DFT results

Within DFT-PBE, a neutral Si vacancy (next to 4 Sn) in Sn3Si2 [R-3m] (30-atom cell, Sn-rich) is found to have a formation energy E$_f$ of 0.75 eV.

The (0001) surface plane of hexagonal gadolinium oxide [P$\bar{3}$m1, trigonal] (film 17.9 angstroms in thickness) was studied in PET-OMat-S (machine-learned potential), where its surface formation energy equals 0.70 J m⁻².

The (100) surface plane of monoclinic Co$_2$Al$_5$ [C2/m, monoclinic] (film 4.2 angstroms in thickness) was studied in WC (remark: doubtful: it includes the strain energy of another functional's geometry), where its surface formation energy equals 2.02 J m⁻².

Within DFT-PBE, the (10$\bar{1}$0) surface plane of trigonal TaMoN$_2$ [P$\bar{3}$m1, trigonal] (film 10.0 angstroms in thickness) is found to have a DOS within ~0.2 eV of E$_F$ of 0.424 states/eV per atom.

Within DFT-PBEsol, monoclinic titanium orthosilicate (TiSiO$_4$) [P2$_1$, monoclinic] is found to have a ΔH$_f$ of -2.93 eV/atom.

Within DFT (r2SCAN), a neutral C monovacancy in rock salt tantalum carbide [Fm$\bar{3}$m, cubic] (Ta-rich limit, 32-atom supercell) is found to have a formation energy E$_f$ of -0.62 eV.

Within DFT (r2SCAN), the (110) surface plane of zinc blende aluminum phosphide (film 9.7 angstroms in thickness) (remark: doubtful: it includes the strain energy of another functional's geometry) is found to have a surface formation energy of 1.05 J m⁻².

Within r2SCAN+D3(BJ), a nanosheet of monoclinic BiSb$_5$Te$_9$ [Cm, monoclinic] (number of layers: 1) is found to have an IP of 5.13 eV.

Within DFT (r2SCAN), a film with its surfaces parallel to the (110) planes of radium (Ra) (thickness t ≈ 11 Å) is found to have a DOS within ~0.2 eV of E$_F$ of 0.915 states/eV per atom.

Within DFT-PBEsol, the (0001) surface plane of phenacite-type germanium nitride (film 6.2 angstroms in thickness) is found to have an IP of 6.29 eV.

Within DFT-PBEsol, Ge2SiC [Cm] (remark: doubtful) is found to have a DOS within ~0.2 eV of E$_F$ of 0.320 states/eV per atom.

Within DFT-PBEsol, the (11$\bar{2}$0) surface plane of ilmenite cadmium metastannate [R$\bar{3}$, rhombohedral] (film 11.0 angstroms in thickness) is found to have an E$_{vac}$ − E$_{CBM}$ of 5.78 eV.

Within HSE06@PBE, orthorhombic InAl$_2$N$_3$ [Cmc2$_1$, orthorhombic] is found to have a calculated max. energy gap near E$_F$ of 2.704 eV and a calculated energy of the lowest unoccupied state relative to the highest occupied state of 2.704 eV.

The (110) surface plane of zinc blende niobium nitride [F$\bar{4}$3m, cubic] (film 13.5 angstroms in thickness) was studied in PET-OMat-S (machine-learned potential), where its surface formation energy equals 0.32 J m⁻².

Within MACE-MPA-0 (machine-learned potential), a C substitutional on N (next to 4 Nb and 2 Ta) in orthorhombic Ta$_2$NbN$_3$ [Amm2, orthorhombic] (site fraction 1/15) is found to have a substitution energy of 1.90 eV.

The (001) surface plane of rock salt silver chloride (film 5.4 angstroms in thickness) was studied in DFT-PBEsol, where its IP equals 5.72 eV. In experiments on AgCl (Fm-3m), the ionisation energy is 6 eV (photoemission threshold).